With DFT (LDA), we obtain for SnAu4Zn3 (space group Im-3m) a density of states within about 0.2 eV of the Fermi level of 0.297 states/eV per atom.
Calculations on Mg4Cd2TeSe5 (space group P1) with DFT (r2SCAN) yield a static dielectric constant of 7.8.
With DFT (r2SCAN), we obtain for Mn (elemental manganese) (space group R-3m) (+2% equibiaxial strain in (0001), other strain components zero) a density of states within about 0.2 eV of the Fermi level of 1.369 states/eV per atom, a mean Fermi velocity of 2.786 10⁵ m/s, an energy relative to the unstrained cell of 18.34 meV/atom and a mean in-plane stress, positive in tension of 13.27 GPa.
Calculations on Sc3In2N5 (space group Immm) with DFT (LDA) (remark: doubtful) yield an electron effective mass of 0.46 m_e.